- Ag2Cu (P-3m1), substitutional cadmium impurity at the silver site (Cd_Ag) (site 1 of 3), 1 in 24: vdW-DF-cx (remark: doubtful: it includes the strain energy of another functional's geometry) substitution energy -0.24 eV
- ZrCoNiZn (F-43m), (110)-oriented surface, 4.2 Å film: HSE06 calculated band gap 0.00 eV
- CaOBr (C2/m): r²SCAN calculated smallest direct gap 3.685 eV
- CsNaMgO2 (C2/c), (001)-oriented surface, 9.7 Å film: HSE06 calculated band gap 2.71 eV